Relaxed structures from a DFT study of Hf at the Σ3 (111)[1-10] symmetric tilt grain boundary in bcc Mo

They can include metastable forms and reference structures, such as a clean host or a free molecule. Learned potentials proposed many of the starting structures, and made any amorphous part.

A slab (1 Hf and 119 Mo atoms), relaxed in r2SCAN with the first 20 atoms held:
120
Lattice="8.9117 0 0 4.4559 7.7178 0 0 0 39.11" pbc="T T F"
Mo 5.629 3.098 18.113
Mo 10.085 3.098 18.113
Mo 7.857 6.957 18.113
Mo 12.313 6.957 18.113
Mo 1.177 0.522 18.783
Mo 5.633 0.522 18.783
Mo 3.405 4.381 18.783
Mo 7.861 4.381 18.783
Mo 3.335 1.945 20.019
Mo 7.791 1.945 20.019
Mo 5.563 5.804 20.019
Mo 10.019 5.804 20.019
Mo 1.04 0.786 21.205
Mo 5.496 0.786 21.205
Mo 3.268 4.644 21.205
Mo 7.724 4.644 21.205
Mo 5.498 3.351 21.928
Mo 9.954 3.351 21.928
Mo 7.726 7.21 21.928
Mo 12.182 7.21 21.928
Hf 3.403 1.796 6.226
Mo 7.859 1.768 6.495
Mo 5.606 5.666 6.495
Mo 10.111 5.666 6.495
Mo 5.669 3.106 7.237
Mo 10.05 3.106 7.237
Mo 7.859 6.9 7.235
Mo 12.315 6.946 7.232
Mo 1.211 0.532 7.941
Mo 5.595 0.532 7.941
Mo 3.403 4.329 7.939
Mo 7.859 4.372 7.947
Mo 3.404 1.799 8.977
Mo 7.859 1.783 8.955
Mo 5.616 5.667 8.955
Mo 10.103 5.667 8.955
Mo 5.641 3.091 9.847
Mo 10.078 3.091 9.847
Mo 7.86 6.934 9.845
Mo 12.316 6.945 9.84
Mo 1.168 0.509 10.795
Mo 5.64 0.509 10.795
Mo 3.404 4.383 10.794
Mo 7.86 4.374 10.783
Mo 3.404 1.801 11.658
Mo 7.86 1.797 11.691
Mo 5.627 5.663 11.691
Mo 10.093 5.663 11.691
Mo 5.631 3.085 12.61
Mo 10.091 3.085 12.61
Mo 7.861 6.948 12.611
Mo 12.317 6.946 12.617
Mo 1.185 0.519 13.504
Mo 5.625 0.519 13.504
Mo 3.405 4.364 13.504
Mo 7.861 4.373 13.506
Mo 3.406 1.8 14.429
Mo 7.862 1.8 14.421
Mo 5.635 5.657 14.421
Mo 10.089 5.657 14.421
Mo 5.636 3.089 15.319
Mo 10.089 3.089 15.319
Mo 7.862 6.944 15.318
Mo 12.318 6.946 15.313
Mo 1.174 0.521 16.223
Mo 5.633 0.521 16.223
Mo 3.403 4.384 16.222
Mo 7.859 4.382 16.22
Mo 3.407 1.8 17.147
Mo 7.862 1.8 17.152
Mo 5.634 5.66 17.152
Mo 10.091 5.66 17.152
Mo 3.266 2.073 22.868
Mo 7.722 2.073 22.867
Mo 5.494 5.931 22.866
Mo 9.95 5.931 22.866
Mo 1.042 0.781 23.799
Mo 5.497 0.781 23.799
Mo 3.269 4.64 23.799
Mo 7.725 4.64 23.8
Mo 5.494 3.358 24.685
Mo 9.949 3.358 24.685
Mo 7.721 7.217 24.685
Mo 12.177 7.217 24.684
Mo 3.266 2.069 25.587
Mo 7.722 2.069 25.587
Mo 5.494 5.928 25.587
Mo 9.95 5.928 25.587
Mo 1.039 0.782 26.495
Mo 5.494 0.782 26.495
Mo 3.267 4.64 26.495
Mo 7.722 4.64 26.494
Mo 5.495 3.356 27.411
Mo 9.951 3.356 27.412
Mo 7.723 7.214 27.411
Mo 12.178 7.214 27.411
Mo 3.266 2.069 28.326
Mo 7.722 2.07 28.326
Mo 5.494 5.928 28.325
Mo 9.95 5.928 28.326
Mo 1.038 0.78 29.259
Mo 5.494 0.78 29.259
Mo 3.266 4.639 29.259
Mo 7.722 4.639 29.26
Mo 5.494 3.353 30.153
Mo 9.95 3.353 30.153
Mo 7.722 7.212 30.153
Mo 12.178 7.212 30.153
Mo 3.266 2.063 31.158
Mo 7.722 2.063 31.158
Mo 5.495 5.922 31.158
Mo 9.95 5.922 31.158
Mo 1.038 0.779 31.883
Mo 5.494 0.779 31.883
Mo 3.266 4.638 31.883
Mo 7.722 4.638 31.882
Mo 5.495 3.346 32.607
Mo 9.95 3.346 32.607
Mo 7.723 7.205 32.607
Mo 12.178 7.205 32.607

A slab (1 Hf and 119 Mo atoms), relaxed in r2SCAN with the first 20 atoms held:
120
Lattice="8.9117 0 0 4.4559 7.7178 0 0 0 39.11" pbc="T T F"
Mo 5.629 3.098 18.113
Mo 10.085 3.098 18.113
Mo 7.857 6.957 18.113
Mo 12.313 6.957 18.113
Mo 1.177 0.522 18.783
Mo 5.633 0.522 18.783
Mo 3.405 4.381 18.783
Mo 7.861 4.381 18.783
Mo 3.335 1.945 20.019
Mo 7.791 1.945 20.019
Mo 5.563 5.804 20.019
Mo 10.019 5.804 20.019
Mo 1.04 0.786 21.205
Mo 5.496 0.786 21.205
Mo 3.268 4.644 21.205
Mo 7.724 4.644 21.205
Mo 5.498 3.351 21.928
Mo 9.954 3.351 21.928
Mo 7.726 7.21 21.928
Mo 12.182 7.21 21.928
Mo 10.087 5.655 6.444
Mo 3.436 1.81 6.483
Mo 7.826 1.81 6.483
Mo 5.631 5.62 6.482
Mo 5.631 3.085 7.196
Mo 10.087 3.177 7.189
Mo 7.938 6.897 7.191
Mo 12.236 6.897 7.192
Hf 1.175 0.513 7.814
Mo 5.631 0.5 7.973
Mo 3.393 4.375 7.971
Mo 7.869 4.375 7.971
Mo 3.433 1.816 8.944
Mo 7.83 1.816 8.944
Mo 5.632 5.623 8.944
Mo 10.088 5.656 8.969
Mo 5.632 3.085 9.825
Mo 10.088 3.077 9.841
Mo 7.852 6.947 9.841
Mo 12.323 6.947 9.841
Mo 1.176 0.514 10.792
Mo 5.632 0.503 10.799
Mo 3.396 4.378 10.798
Mo 7.868 4.378 10.798
Mo 3.414 1.807 11.687
Mo 7.85 1.807 11.687
Mo 5.632 5.649 11.686
Mo 10.088 5.66 11.691
Mo 5.633 3.086 12.609
Mo 10.089 3.085 12.614
Mo 7.86 6.945 12.615
Mo 12.317 6.945 12.615
Mo 1.177 0.513 13.491
Mo 5.633 0.51 13.51
Mo 3.402 4.374 13.51
Mo 7.864 4.374 13.51
Mo 3.406 1.798 14.419
Mo 7.861 1.798 14.419
Mo 5.634 5.658 14.42
Mo 10.089 5.657 14.42
Mo 5.634 3.087 15.321
Mo 10.09 3.083 15.319
Mo 7.859 6.948 15.319
Mo 12.322 6.948 15.319
Mo 1.175 0.523 16.222
Mo 5.631 0.522 16.22
Mo 3.402 4.381 16.22
Mo 7.86 4.381 16.22
Mo 10.09 5.66 17.148
Mo 3.407 1.801 17.153
Mo 7.862 1.801 17.153
Mo 5.635 5.659 17.153
Mo 3.266 2.073 22.866
Mo 7.722 2.073 22.866
Mo 5.494 5.932 22.866
Mo 9.95 5.932 22.866
Mo 1.042 0.781 23.799
Mo 5.497 0.781 23.8
Mo 3.27 4.64 23.8
Mo 7.725 4.64 23.8
Mo 5.494 3.358 24.685
Mo 9.95 3.358 24.684
Mo 7.721 7.217 24.684
Mo 12.177 7.217 24.684
Mo 3.266 2.069 25.587
Mo 7.722 2.069 25.587
Mo 5.494 5.929 25.587
Mo 9.95 5.928 25.587
Mo 1.039 0.782 26.494
Mo 5.495 0.782 26.494
Mo 3.267 4.641 26.494
Mo 7.723 4.641 26.494
Mo 5.495 3.356 27.411
Mo 9.951 3.356 27.411
Mo 7.723 7.215 27.411
Mo 12.179 7.215 27.411
Mo 3.267 2.07 28.325
Mo 7.722 2.07 28.325
Mo 5.494 5.929 28.325
Mo 9.95 5.929 28.325
Mo 1.039 0.78 29.259
Mo 5.495 0.78 29.26
Mo 3.267 4.639 29.26
Mo 7.723 4.639 29.26
Mo 5.495 3.353 30.153
Mo 9.95 3.353 30.153
Mo 7.722 7.212 30.153
Mo 12.178 7.212 30.153
Mo 3.267 2.064 31.159
Mo 7.723 2.064 31.159
Mo 5.495 5.923 31.159
Mo 9.951 5.923 31.159
Mo 1.039 0.78 31.882
Mo 5.495 0.78 31.882
Mo 3.267 4.639 31.882
Mo 7.723 4.639 31.882
Mo 5.495 3.347 32.606
Mo 9.951 3.347 32.606
Mo 7.723 7.206 32.606
Mo 12.179 7.206 32.606

A slab (1 Hf and 120 Mo atoms), relaxed in r2SCAN with the first 20 atoms held:
121
Lattice="8.9117 0 0 4.4559 7.7178 0 0 0 39.11" pbc="T T F"
Mo 5.629 3.098 18.113
Mo 10.085 3.098 18.113
Mo 7.857 6.957 18.113
Mo 12.313 6.957 18.113
Mo 1.177 0.522 18.783
Mo 5.633 0.522 18.783
Mo 3.405 4.381 18.783
Mo 7.861 4.381 18.783
Mo 3.335 1.945 20.019
Mo 7.791 1.945 20.019
Mo 5.563 5.804 20.019
Mo 10.019 5.804 20.019
Mo 1.04 0.786 21.205
Mo 5.496 0.786 21.205
Mo 3.268 4.644 21.205
Mo 7.724 4.644 21.205
Mo 5.498 3.351 21.928
Mo 9.954 3.351 21.928
Mo 7.726 7.21 21.928
Mo 12.182 7.21 21.928
Mo 3.408 1.809 6.501
Mo 7.864 1.809 6.502
Mo 5.636 5.668 6.502
Mo 10.092 5.668 6.501
Mo 5.636 3.1 7.222
Mo 10.092 3.1 7.222
Mo 7.864 6.959 7.222
Mo 12.32 6.958 7.222
Mo 1.18 0.525 7.932
Mo 5.636 0.525 7.932
Mo 3.408 4.384 7.932
Mo 7.864 4.384 7.932
Mo 3.408 1.813 8.953
Mo 7.864 1.813 8.953
Mo 5.636 5.672 8.953
Mo 10.092 5.672 8.953
Mo 5.636 3.098 9.841
Mo 10.092 3.098 9.841
Mo 7.864 6.957 9.841
Mo 12.32 6.957 9.841
Mo 1.18 0.526 10.788
Mo 5.636 0.526 10.788
Mo 3.408 4.385 10.788
Mo 7.864 4.385 10.788
Mo 3.408 1.813 11.69
Mo 7.864 1.813 11.69
Mo 5.636 5.672 11.69
Mo 10.091 5.672 11.69
Mo 5.636 3.096 12.614
Mo 10.092 3.096 12.614
Mo 7.864 6.954 12.614
Mo 12.32 6.954 12.614
Mo 1.18 0.522 13.509
Mo 5.636 0.522 13.509
Mo 3.408 4.381 13.509
Mo 7.864 4.381 13.51
Mo 3.408 1.806 14.421
Mo 7.864 1.806 14.42
Mo 5.636 5.665 14.42
Mo 10.092 5.665 14.42
Mo 5.636 3.093 15.32
Mo 10.092 3.093 15.32
Mo 7.864 6.952 15.32
Mo 12.32 6.952 15.32
Mo 1.177 0.527 16.221
Mo 5.633 0.527 16.221
Mo 3.405 4.386 16.221
Mo 7.861 4.386 16.22
Mo 3.408 1.804 17.154
Mo 7.863 1.804 17.153
Mo 5.636 5.662 17.153
Mo 10.091 5.662 17.153
Mo 3.266 2.074 22.866
Mo 7.722 2.075 22.869
Mo 5.495 5.932 22.869
Mo 9.949 5.932 22.869
Mo 1.041 0.782 23.793
Mo 5.498 0.782 23.793
Mo 3.27 4.643 23.794
Mo 7.726 4.641 23.795
Mo 5.492 3.359 24.69
Mo 9.952 3.359 24.69
Mo 7.722 7.22 24.69
Mo 12.178 7.22 24.689
Mo 3.267 2.072 25.579
Mo 7.722 2.075 25.585
Mo 5.497 5.929 25.584
Mo 9.948 5.929 25.584
Mo 1.035 0.783 26.51
Mo 5.5 0.783 26.51
Mo 3.267 4.649 26.509
Mo 7.723 4.644 26.499
Mo 5.492 3.356 27.411
Mo 9.955 3.356 27.411
Mo 7.723 7.222 27.409
Mo 12.179 7.219 27.402
Mo 3.267 2.073 28.322
Mo 7.723 2.077 28.334
Mo 5.497 5.931 28.333
Mo 9.949 5.931 28.333
Mo 1.022 0.774 29.241
Mo 5.513 0.774 29.241
Mo 7.723 4.645 29.245
Mo 3.268 4.666 29.241
Mo 5.484 3.352 30.17
Mo 9.964 3.352 30.17
Mo 7.723 7.231 30.169
Mo 12.179 7.217 30.18
Mo 3.268 2.071 31.019
Mo 7.724 2.071 31.122
Mo 5.497 5.928 31.121
Mo 9.951 5.928 31.121
Mo 1.026 0.779 31.93
Mo 5.509 0.779 31.93
Mo 7.724 4.646 31.872
Mo 3.268 4.659 31.932
Mo 5.519 3.37 32.674
Mo 9.929 3.37 32.674
Mo 7.724 7.191 32.672
Mo 12.18 7.216 32.678
Hf 3.268 2.071 33.667
